P substituting for C in Ho2Si4CN6 in P21/c, no. 14 was studied in HSE06 (remark: further charges may be stable; 4f levels left out), where its transition level above valence band (+1/0) equals 3.93 eV, its transition level below conduction band (+1/0) equals 0.49 eV, its transition level above valence band (0/-1) equals 4.02 eV and its transition level below conduction band (0/-1) equals 0.40 eV.